DFT results

hybrid DFT (HSE06) gives Ge5C3 in Cm (remark: without LO-TO splitting) a highest zone-center phonon frequency of 949 cm⁻¹.